1. Sc4Ag2ZnAl [R-3m, rhombohedral], neutral Ag_Zn defect, 32-atom simulation cell, with respect to the elemental phases: r²SCAN formation energy 0.19 eV
2. Ge2SiC [Pm], neutral C interstitial, 24-atom cell, from the pure elements: r2SCAN+D3(BJ)+SOC (remark: doubtful: it includes the strain energy of another functional's geometry) formation energy 2.52 eV
3. CoNi2CuAl4 [P4mm, tetragonal], neutral Va_Cu defect, 32-atom simulation cell, with respect to the elemental phases: GGA-PBEsol formation energy 0.57 eV
4. InClBr2 [C2], neutral Br-on-Cl antisite, 32-atom cell, from the pure elements: HSE06+D3(BJ) (remark: doubtful: it includes the strain energy of another functional's geometry) formation energy 0.20 eV
5. Ga6PAs5 [C2, monoclinic], neutral Va_As defect (site 3 of 3), 36-atom simulation cell, with respect to the elemental phases: HSE06 (remark: doubtful: it includes the strain energy of another functional's geometry) formation energy 3.92 eV
6. GeSi2C3 [Cm, monoclinic], neutral Ge_C defect (site 1 of 3), 54-atom simulation cell, with respect to the elemental phases: MACE-MPA-0+D3(BJ) (machine-learned potential) formation energy 0.91 eV
7. Au4In3SnSb4 [Cm, monoclinic], neutral In_Sb defect (site 2 of 4), 36-atom simulation cell, with respect to the elemental phases: GGA-PBEsol formation energy -0.55 eV
8. BaTa2O6 (barium metatantalate) [P4/mmm, tetragonal], neutral Va_O defect (4-fold site), 36-atom simulation cell, with respect to the elemental phases: r2SCAN+rVV10 formation energy 6.78 eV